Computed values

## hexagonal lanthanum sesquioxide, (O_i–O_i) defect complex, charge -1, spin 1/2, about C1 symmetry, nucleus: La with 7 O at 2.32 to 2.78 Å, 4.81 Å from the atom with the most spin
PBEsol on HSE06 geometries results
remark: this charge is never the stable one; the isotropic part lacks core polarization
¹³⁹La isotropic hyperfine coupling constant: 51.6 MHz
anisotropic HF constant b of ¹³⁹La (defined by A∥ = a + 2b): 11.9 MHz